Computed values

crystal  space group  case  theory  remark  result
V2CaO5  Pmmn  -  PBEsol+DMFT  not the ground state  largest persistent d-electron local moment in the paramagnet 1.001 Bohr magnetons; largest instantaneous d-electron local moment 1.580 Bohr magnetons
Cu6PtCo  P-6m2  on the lattice of CoPtNi6  EAM (force field)  -  C44 60.63 GPa; ν (Hill average) 0.335; longitudinal sound velocity v_l (polycrystalline) 4.961 km/s; polycrystalline shear wave velocity 2.471 km/s; elastic Debye temperature θ_D 369.6 K
C6H2Br4  P21/c  on the lattice of C6H2Cl4  MS-B86bl  -  calculated direct gap E_g,dir 3.666 eV
Pd6MnTa  P4/mmm  at 10 GPa  PBEsol  -  a-axis length 3.833 Å; c-axis lattice parameter 7.646 Å; density 12.92 g/cm3; average nearest-neighbor distance 2.701 Å; min. Mn–1NN distance 2.710 Å; longest Mn–neighbour distance in the first coordination sphere 2.715 Å
ZrW2MoSi4  C2/m  -  r²SCAN  -  ΔH_f 0.0 eV per atom
SbNS2F6  C2/m  -  HSE06+D3  doubtful: two programs disagree under rev-vdW-DF2  cell volume per atom 18 A^3/atom
C12H16NiO2S8  P-1  -  HISS  -  calculated direct gap E_g,dir 0.859 eV
RaCrS2  P4/nmm  spins ferromagnetic  PBEsol  -  cell volume per atom 24 A^3/atom
Ni2CuSn2  P3m1  -  r²SCAN  -  cell volume per atom 16 A^3/atom
rubidium dibromoiodide  R-3m  -  PET-OMat-S (machine-learned potential)  -  cell volume per atom 57 A^3/atom
PbSn3O8  Pm  -1% biaxial strain in the (001) plane  r²SCAN  -  a-axis length 5.387 Å; lattice parameter b 3.342 Å; c-axis lattice parameter 8.047 Å; density 7.924 g/cm3; average nearest-neighbor distance 2.109 Å; min. Sn–1NN distance 2.065 Å
CH4N2O  Pnma  -  CHGNet 0.3.0+D3(BJ) (machine-learned potential)  -  cell volume per atom 8 A^3/atom
Cd4ZnSTeSe3  C2  -  r²SCAN  -  a-axis length 6.062 Å; lattice parameter b 30.48 Å; c-axis lattice parameter 6.070 Å; density 5.399 g/cm3; average nearest-neighbor distance 2.590 Å; β angle of the conventional unit cell 90.16 °
ReWNb2S8  Pmm2  Pmm2 order with 57% unlike pairs  HSE06  doubtful: it includes the strain energy of another functional's geometry  E_rel (reference: Pmm2 ordering, 0% unlike pairs) -120.2 meV atom⁻¹
NiPt2Fe3Mn2  Pmm2  -  r²SCAN  not the ground state  near-Fermi-level density of states (DOS, window half-width ≈ 0.2 eV) 0.570 states/eV per atom; spin polarization near the Fermi level -47.82 %; maximum local spin moment 3.926 Bohr magnetons
Cu4Sc3  I4/mmm  +1.6% biaxial strain in the (001) plane  r²SCAN  -  ε_zz (z normal to the (001) plane) -1.776 %